Computed values

formula & space group & system & measured & functional & lattice constant a [Å] & lattice constant b [Å] & lattice constant c [Å] & density [g/cm³] & mean distance to the nearest neighbour [Å] & shortest distance from Np to its first shell of neighbours [Å] \\
\hline
NpSi$_2$ & C2/c & under uniaxial strain of +1.2% in the [010] direction & unstrained NpSi2 (I41/amd): density 9.08 g/cm³ (X-ray) & GGA-PBEsol & 5.493 & 5.547 & 7.489 & 9.143 & 2.506 & 2.968 \\